{"formula": "reaction Ru(chd)(CO)2* → Ru(chd)(CO)* + CO* on Ru(10-11)", "case": "chd: 1,3-cyclohexadiene", "xc": "harmonic transition-state theory on optB88-vdW//rev-vdW-DF2", "remark": "the same calculation in rev-vdW-DF2 missed its lab check on barriers; an adsorbate's ring lies on the surface, and has nearly left its metal; no saddle was found on the path", "log10 of the backward rate constant in s⁻¹ (300 °C, per site at unit coverages)": 7.4}
{"formula": "gas-phase reaction Ti(N(CH3)2)4 + Si(NH2)4 → Ti(N(CH3)2)3(NH2) + Si(NH2)3(N(CH3)2)", "case": "second reactant: a molecular model of an amino group; surface modeled: silicon nitride", "xc": "PW6B95-D3(BJ)//ωB97X-D3(BJ)", "remark": "not checked against measurements; DFT didn't confirm the whole path; a lower saddle may exist", "transition-state enthalpy at 298 K (relative to the separated reactants, singlet path, step 2 of 2) [kJ/mol]": 34.3}
{"formula": "CTa", "sg": "Fm-3m", "case": "Os diffusing by the vacancy mechanism, substitutional on the Ta site, paired with V_Ta", "xc": "r²SCAN", "remark": "not checked against measurements", "solute-vacancy binding energy (positive if they attract) [eV]": 0.32}
{"formula": "HfO2", "sg": "Pca21", "case": "Mg on Hf's site, net spin 1 μB at charge -1 and 0 μB at charge -2", "xc": "DD-r²SCAN", "remark": "one charge is never the lowest (negative U); the carrier changes its orbital on the way; from an extrapolated curve; such barriers missed their lab check, and real ones can be far lower", "classical capture barrier from the configuration-coordinate curves (hole capture at charge -2) [eV]": 0.01}
{"formula": "interstitial O near the interface of SiO₂ on the polar faces of 4H-SiC", "case": "0.3 Å into the 4H-SiC from interface 1 (4H-SiC Si face (0001) against SiO₂), q=0 bonding 1 C + 1 Si, q=-2 bonding 4 Si", "xc": "r²SCAN", "remark": "one site in one model; one charge is only metastable; its depth differs with its charge; the same calculation in HSE06 missed its lab check", "transition level above valence band of 4H-SiC (0/-1) [eV]": 5.46, "transition level above valence band of 4H-SiC (0/-2) [eV]": 3.11}
{"formula": "amorphous In-Ga oxide (In:Ga = 2:1)", "case": "In atom (bonded to 6 O; to 7 O without the defect; 2.47 Å from the defect) at an O vacancy (charge +2; the missing O was bonded to 4 In; nearest metals In at 2.2 Å, In at 2.3 Å, In at 2.3 Å, In at 2.5 Å and In at 3.6 Å)", "xc": "LAK on r²SCAN geometries", "remark": "such values missed their lab check, which had only other elements; a learned potential made the glass", "quadrupole coupling C_Q of ¹¹⁵In [MHz]": -158}
{"formula": "amorphous Si₃N₄ surface with 4.3 NH₂ and 4.3 NH groups per nm²", "case": "F atom (bonded to Cl; accepting an H bond from N; one of 3 alike) of intact adsorbed ClF3, θ = 0.86 nm⁻²", "xc": "PBEsol ΔSCF on r²SCAN+rVV10 geometries", "remark": "not checked against measurements; one small patch, and a learned potential made the glass; the surface is metastable, as it has a lower form; at best metastable, as a reacted form is lower; less sure, as electrons probably drifted into a level that the hole pulls down", "core-level F 1s binding-energy shift (relative to F bonded to Cl in gaseous ClF3, a mean over 3 such atoms) [eV]": -4.85}
{"formula": "amorphous oxide of In and Zn in the atomic ratio 1:1", "case": "In atom (bonded to 5 O; 3.88 Å from the defect) at an O vacancy (charge +2; the missing O was bonded to 2 In and 2 Zn; nearest metals In at 2.4 Å, In at 2.7 Å, Zn at 2.7 Å, Zn at 2.7 Å and Zn at 2.7 Å)", "xc": "r²SCAN", "remark": "not checked against measurements; a learned potential made the glass; without the cell's charged background, about 0.2 eV higher per unit of positive charge; with the core hole its sign may differ", "initial-state In 1s binding-energy shift (relative to its element's mean in the defect-free film) [eV]": 0.21, "initial-state In 1s binding-energy shift (relative to the same atom without the defect) [eV]": 0.00}
{"formula": "cubic O₃Y₂", "sg": "Ia-3", "case": "Y-site Bi (BiY), charge -1, spin 1/2, on the Y site with 6 O at a mean 2.28 Å, about C3 symmetry, nucleus: O with 4 Y at 2.25 to 2.32 Å, 5.69 Å from the atom with the most spin, mean of 3 alike", "xc": "r²SCAN on HSE06 geometries", "remark": "this charge is never the stable one", "quadrupole coupling eQVzz/h of ¹⁷O [MHz]": -0.92, "net spin on the atom (in its Voronoi cell) [electrons]": 0.002}
{"formula": "Ge–O bond cleavage in Ge(OH)₃-OSiH₃, a cluster model of oxidized SiGe, via acidic hydrolysis with H₃O⁺ in aqueous solution", "case": "with 6 extra explicit water molecules and 1 M etchant, via an associative route", "xc": "PBE0-D3(BJ)/SMD//B3LYP-D4", "remark": "this method missed its lab check; in ωB97M-V/SMD it lies below a neighboring minimum, so is no barrier from that side; probably too high, as the hydronium must stay beside the bond", "Gibbs energy of the second transition state relative to the separated reactants (2 H transfers, 25 °C) [kJ/mol]": 40.0}
{"formula": "clean (10-10) surface of AlN", "case": "C atom (bonded to 2 H, C and Ga; one of 2 alike) of intact adsorbed GaEt3, θ = 1.08 nm⁻²", "xc": "HSE06 ΔSCF on r²SCAN+rVV10 geometries", "remark": "its lab check passed, but had no case like this; at best metastable, as a reacted form is lower", "core-level C 1s binding energy (from the vacuum level of the adsorbate-free surface, calibrated to one measured line) [eV]": 288.83}
{"formula": "Al(CH3CH(CH2)CH3)2Cl adsorbed on Al/Cu-terminated η2-CuAl(001) (axes b < c < a)", "xc": "detailed balance with unit sticking on optB88-vdW//rev-vdW-DF2", "remark": "the same calculation in rev-vdW-DF2 missed its lab check on binding energies", "log10 of the desorption rate constant in s⁻¹ (200 °C)": -3.7, "log10 of the desorption rate constant in s⁻¹ (300 °C)": 0.2, "log10 of the desorption rate constant in s⁻¹ (400 °C)": 2.9}
{"formula": "amorphous oxide of Ga and Zn in the atomic ratio 2:1", "case": "O atom (neighbours Ga at 1.84 Å (which has 4 O), Ga at 1.85 Å (5 O), Zn at 2.09 Å (4 O)), quenched, defect-free, sample ID 4", "xc": "r²SCAN ΔSCF", "remark": "not checked against measurements; a learned potential made the glass", "core-level O 1s binding-energy shift (relative to its element's mean in the defect-free film) [eV]": -0.24}
{"formula": "GaN(10-10), with one NH2 on each top Ga and one H on each top N", "case": "band of the rock of NH2 bonded to Ga (4 modes per cell) at the reacting site before the step N-H* + HfCl4 → N-HfCl3* + HCl, 1.0 nm² cell", "xc": "GGA-PBEsol", "remark": "not checked against measurements", "infrared intensity (per cell, field normal to the surface) [km/mol]": 1.2}
{"formula": "non-crystalline Ga₂O₃", "case": "Ga atom (bonded to 6 O at 1.86 to 2.21 Å), quenched, defect-free, sample ID 5", "xc": "HSE06 on r²SCAN geometries", "remark": "such values missed their lab check; a learned potential made the glass", "quadrupole coupling C_Q of ⁷¹Ga [MHz]": -18.3}
{"formula": "P-doped InGaZnO₄ (R3m, 11.1% of Zn sites substituted, 1.4×10²¹ cm⁻³)", "case": "host crystal with unmixed Ga and Zn layers at its undoped r2SCAN lattice constants, regularly spaced neutral dopants on sites with mirror symmetry only, without spin-orbit effects", "xc": "TASK on r²SCAN geometries", "remark": "not checked against measurements; the host is distorted throughout the cell; another form is close in energy, and other methods may prefer it; the valence band edge is ill-defined", "shift on doping of the lowest level into which the valence band edge splits [eV]": -0.271, "spectral weight of the lowest level into which the valence band edge splits [%]": 17, "shift on doping of the second-lowest level into which the valence band edge splits [eV]": 0.031, "spectral weight of the second-lowest level into which the valence band edge splits [%]": 21, "shift on doping of the third-lowest level into which the valence band edge splits [eV]": 0.245, "spectral weight of the third-lowest level into which the valence band edge splits [%]": 14}
{"formula": "bromellite (BeO)", "case": "In at an interstitial site (Inᵢ), in the lowest-energy configuration along its migration path", "xc": "GGA-PBEsol", "remark": "a rival form or path lies close; not checked against measurements", "lowest principal value of the elastic dipole (positive if it expands the crystal) (charge +1, Fermi level at the valence band top) [eV]": 28.4, "middle principal value of the elastic dipole (positive if it expands the crystal) (charge +1, Fermi level at the valence band top) [eV]": 32.0, "highest principal value of the elastic dipole (positive if it expands the crystal) (charge +1, Fermi level at the valence band top) [eV]": 46.5}
{"formula": "splitting of the silicon model compound SiF₃-SiH₂SiH₃ at the Si-Si bond by the OH⁻ anion in water", "case": "with 3 extra explicit water molecules and 1 M etchant, via an associative route", "xc": "ωB97M-V/SMD//B3LYP-D4", "remark": "this method missed its lab check", "Gibbs energy of the product complex relative to the separated reactants (25 °C) [kJ/mol]": -177.4}
{"formula": "clean Si(001)-(2×1) surface", "case": "band of the rock of AsH2 bonded to Si (one mode per cell) at the reacting site after the step AsH3(g) → AsH2* + H* (at the two atoms of one dimer (bare Si and bare Ge)), supercell cross-section 2.4 nm²", "xc": "r²SCAN+rVV10", "remark": "not checked against measurements; the product may have lower forms", "infrared intensity (per cell, field normal to the surface) [km/mol]": 2.0}
{"formula": "structurally distorted (100)-oriented cubic TaN with a bare surface", "case": "N atom (bonded to H, C and Si, and to Ta of the surface; one of 2 alike) of intact adsorbed SiH2(NHtBu)2, θ = 0.65 nm⁻²", "xc": "RPBE ΔSCF on r²SCAN+rVV10 geometries", "remark": "not checked against measurements; the thin slab distorts; the surface is metastable, as it has a lower form; the slab is probably too thin, so it may be 0.4 eV off; the hole is probably overscreened in this small cell", "core-level N 1s binding-energy shift (relative to N bonded to H, C and Si in gaseous SiH2(NHtBu)2, after adding the adsorbate-free surface's work function) [eV]": -0.46}
{"formula": "polar orthorhombic (Pca21) HfO2 with Sr on 6.25% of the cation sites and compensating vacancies on 3.12% of the O sites", "case": "(111) film at -2% biaxial strain, one quasi-random Hf30Sr2O62 cell, uniform polarization reversal with oxygen crossing the cation planes, through Pbcm", "xc": "LDA", "remark": "the same calculation in r2SCAN+rVV10 missed its lab check; real films switch at far lower fields", "intrinsic coercive field from the path's steepest slope (forward) [MV/cm]": 16.5, "intrinsic coercive field from the path's steepest slope (backward) [MV/cm]": 19.4}
{"formula": "a-InGaZnO (In:Ga:Zn = 5:1:3)", "case": "Zn atom (bonded to 4 O; 3.91 Å from the defect) at an O vacancy (charge +2; the missing O was bonded to 1 In and 3 Zn; nearest metals Zn at 2.2 Å, In at 2.2 Å, Zn at 2.3 Å, Zn at 2.3 Å and In at 2.8 Å)", "xc": "HSE06 on r²SCAN geometries", "remark": "such values missed their lab check; a learned potential made the glass", "quadrupole coupling C_Q of ⁶⁷Zn [MHz]": -22.1}
{"formula": "excess Y atom in non-crystalline Ru₄₆W₂₈N₂₆", "case": "relaxed from the largest voids, site-averaged", "xc": "PBEsol on r²SCAN geometries", "remark": "the same calculation in r2SCAN missed its lab check; a learned potential made the glass; the glass settled further at some sites; an estimate, as the glass settled further at some sites; single hops understate the barrier to diffusion", "solution energy at the easiest hop's saddle (against bulk Y) [eV]": -0.31}
{"formula": "amorphous InGaZnO4 with 6.9 OH per nm²", "case": "loss peak (mostly the O-H stretch of hydrogen-bonded OH bonded to Ga and In) in the infrared difference spectrum (after less before, reacting groups only, field normal to the surface, 20 cm-1 line width) of the step O-H* + WF6 → O-WF5* + HF, 1.2 nm² cell", "xc": "r²SCAN+rVV10", "remark": "such values missed their lab check in r2SCAN+rVV10; one small patch, and a learned potential made the glass; the product may have lower forms", "harmonic wavenumber [cm-1]": 3369}
{"formula": "fivefold-coordinated site on ScF₃(100)", "case": "ligand transfer F* + SnCl4 → Cl* + SnFCl3, which hands Cl to a top Sc atom (originally bonded to 5 F), 1.62 nm^2 surface supercell", "xc": "RPBE//r²SCAN+rVV10", "remark": "not checked against measurements", "adsorption energy before reaction (negative if bound) [eV]": 0.23, "reaction energy (from the separated reactants to the separated products) [eV]": 0.63}
{"formula": "bare α-Al2O3(1-102)", "case": "ordered monolayer of the carboxylic acid C19H38O2 (R-COOH → RCOO* + H*, R = octadecyl, H* on a surface anion), 4.11 molecules per nm², 1 per cell", "xc": "r²SCAN+rVV10 on rev-vdW-DF2 geometries", "remark": "not checked against measurements", "reaction energy per molecule (from the uncoated surface and the gas, negative if favourable) [eV]": -4.78}
{"formula": "N on O's site near the interface of amorphous Al2O3 on amorphous In3GaZn2O8", "case": "0.2 Å into the amorphous Al2O3 from interface 1, at a site bonded to 3 Al", "xc": "r²SCAN", "remark": "one site in one model; not converged with the cell's size; the same calculation in HSE06 missed its lab check", "transition level above valence band of amorphous In3GaZn2O8 (+2/+1) [eV]": 0.59}
{"formula": "gaseous HfH(NMe2)2", "case": "name: bis(dimethylamido)hydridohafnium", "xc": "binary-encounter-Bethe (BEB) theory on G0W0 levels//ωB97X-D3(BJ)", "remark": "not checked against measurements", "peak total electron-impact ionization cross section [Å²]": 23.6, "electron energy at the peak of the ionization cross section [eV]": 68}
{"formula": "CH₃CH + O → CH₃C + OH reaction with all species adsorbed on Pt(111)", "xc": "optB88-vdW//rev-vdW-DF2", "remark": "the same calculation in rev-vdW-DF2 missed its lab check; the path may rise further; only an estimate, as no saddle converged", "activation barrier from the separately adsorbed reactants [eV]": 1.10}
{"formula": "amorphous Ga-Zn oxide (Ga:Zn = 1:2)", "case": "Ga atom (bonded to 4 O; 3.04 Å from the defect) at an O vacancy (charge 0; the missing O was bonded to 1 Ga and 2 Zn; nearest metals Ga at 1.5 Å, Zn at 1.5 Å, Zn at 1.9 Å, Ga at 3.0 Å and Zn at 3.3 Å)", "xc": "LAK on r²SCAN geometries", "remark": "such values missed their lab check; a learned potential made the glass", "quadrupole coupling C_Q of ⁷¹Ga [MHz]": -8.1}
{"formula": "thermal ALD of Ni on Ni(111) using Ni(Me-amd)2 followed by O₃ and then H₂", "case": "doses: 10 Pa for 2 s then 100 Pa for 10 s then 100 Pa for 10 s, with 5 s purges, Me-amd: N,N'-dimethylacetamidinate", "xc": "a mean-field microkinetic model on rev-vdW-DF2 (worse than guessing on published processes)", "remark": "this model missed its lab check; may miss an oxide, with no Hubbard U; the model has no sink for the precursor's carbon, so any that stays limits growth; no sign that the precursor is stable; the precursor may go on decomposing, so the real window may end far lower; the film may be impure", "highest temperature of the ALD window (scanned from 50 to 400 °C) [°C]": 400}
{"formula": "calcium-doped ZrO₂ in the polar Pca2_1 phase, Ca on 6.25% of cation sites with compensating V_O on 3.12% of O sites", "case": "(001)-oriented film at +2% epitaxial strain, biaxial, one Zr₃₀Ca₂O₆₂ special quasirandom structure, uniform switching through the Pbcm phase, oxygen ions passing through the cation planes", "xc": "GGA-PBEsol", "remark": "not checked against measurements; the polar phase is strongly distorted", "switching barrier [meV per formula unit]": 148.6, "energy of the reversed state relative to the start, with the dopants left in place [meV per formula unit]": 2.8, "spontaneous polarization (half the charge switched along c) [μC/cm²]": 75.0}